Simulation summary

magnesium oxide [Fm3̄m, cubic], Pt at the Mg position, charge +1, spin 1/2, about D4h symmetry, nucleus: Pt with 6 O at 2.06 to 2.26 Å, part of the defect and with the most spin by HSE06 hybrid DFT (remark: transition-metal guests' couplings missed their lab check; much of the isotropic part may be the PAW potential's error; the orbital term is left out, and may be large) -> isotropic ¹⁹⁵Pt hyperfine coupling constant A_iso -193 MHz
rutile tin dioxide [P4₂/mnm, tetragonal], Pt at the Sn position, charge +1, spin 1/2, about D2h symmetry, nucleus: Pt with 6 O at 1.94 to 2.00 Å, part of the defect and with the most spin by DD-PBE0 on HSE06 geometries (remark: transition-metal guests' couplings missed their lab check; much of the isotropic part may be the PAW potential's error; the orbital term is left out, and may be large) -> isotropic ¹⁹⁵Pt hyperfine coupling constant A_iso -571 MHz
monoclinic ZrO2 [P21/c], Pt on Zr's site, charge -3, spin 1/2, about C1 symmetry, nucleus: Pt with 4 O at 2.02 to 2.33 Å and 1 Zr at 2.79 Å, part of the defect and with the most spin by PBEsol on HSE06 geometries (remark: transition-metal guests' couplings missed their lab check; this charge is never the stable one; much of the isotropic part may be the PAW potential's error; the orbital term is left out, and may be large) -> isotropic ¹⁹⁵Pt hyperfine coupling constant A_iso 1259 MHz